DFT results

(120) twin boundary in monoclinic ZrO2 by PBEsol (remark: not checked against measurements) => grain boundary energy per unit area 1.449 J m-2
(211) twin in NiSi (MnP prototype) by PBEsol (remark: not checked against measurements) => grain boundary energy per unit area 0.672 J m-2
the Σ25 (430)[001] symmetric tilt grain boundary in CsCl-type NiAl by r2SCAN (remark: not checked against measurements; may depend on the cell's size) => grain boundary energy per unit area 1.059 J m-2, interface excess volume per area 0.27 Å
asymmetric 61.9° grain boundary (1 -5 5)/(-7 -1 1) (Σ17) in fcc Au by PBEsol (remark: not checked against measurements) => grain boundary energy per unit area 0.37 J m-2
[1-10] symmetric tilt boundary Σ11(332) in BCC niobium by PBEsol (remark: the same calculation in r2SCAN missed its lab check) => grain boundary energy per unit area 1.176 J m-2
asymmetric 48.2° grain boundary (5 -7 1)/(-1 -1 1) (Σ15) in CsCl-type IrAl by PBEsol (remark: not checked against measurements) => grain boundary energy per unit area 1.55 J m-2
the asymmetric 12.7° tilt grain boundary about [110], (-6 6 7)/(-7 7 5) in fcc Cu by PBEsol (remark: not checked against measurements; a lower structure may exist; may depend on the cell's size) => grain boundary energy per unit area 0.63 J m-2
Σ51 (117)[1-10] symmetric tilt grain boundary in rock-salt TiC by r2SCAN (remark: not checked against measurements) => grain boundary energy per unit area 2.018 J m-2, interface excess volume per area 0.49 Å